Within ωB97X-D3(BJ), the gas-phase conversion of RuCl4 to Ru(SiCl3)Cl3 via silylation by SiHCl3 with release of HCl is found to have a length of the reacting H–Si bond in the second reactant of 1.47 angstrom and a second-reactant Mayer bond order for the H–Si bond that undergoes reaction of 0.94. lutetium-doped Hf0.5Zr0.5O2, antipolar orthorhombic phase (Pbca), 6.25% of cation sites doped, 1.56% of oxygen sites vacant as compensation (in-plane lattice fixed to the polar phase's (001) plane at 0% biaxial strain, most stable orientation of this phase, one Hf15Zr15Lu2O63 special quasirandom structure) was studied in HSE06 on r2SCAN+rVV10 geometries (remark: not checked against measurements), where its highest occupied state relative to that of the polar Pca2_1 film (anion alignment) equals -0.09 eV and its CBM position referenced to the CBM of the polar Pca21 film, using anion alignment equals 0.02 eV.